Simulation summary

| Formula | Symmetry | Functional | Lowest optical phonon at the zone centre (negative if imaginary) [cm⁻¹] |
|---|---|---|---|
| PtAuIn | Imma | r²SCAN | 37.46 |
| NbPtCu2 | P4/mmm | r²SCAN | 76.97 |